First-principles data

## orthorhombic Al3Ni intermetallic in Pnma, Al randomly substituted for Ni, c = 6.2/100 per lattice site, or 25% relative to Ni sites only
PBEsol results
remark: many defects may have changed form on relaxing; a cell changed shape, which a film might not allow
shortest distance from Ni to the nearest Ni: 3.61 Å
shortest distance from Ni to the nearest Al: 2.32 Å
shortest distance from Al to the nearest Al: 2.52 Å

## Ni2Al3 in P-3m1, antisite disorder, long-range order parameter 0.90, where 1 is ordered and 0 random
PBEsol results
shortest distance from Ni to the nearest Ni: 2.39 Å
shortest distance from Ni to the nearest Al: 2.28 Å
shortest distance from Al to the nearest Al: 2.48 Å

## non-crystalline NiSi2, prepared by the melt-quenching technique
PBEsol results
remark: a learned potential made the glass
shortest distance from Ni to the nearest Ni: 2.38 Å
shortest distance from Ni to the nearest Si: 2.17 Å
shortest distance from Si to the nearest Si: 2.30 Å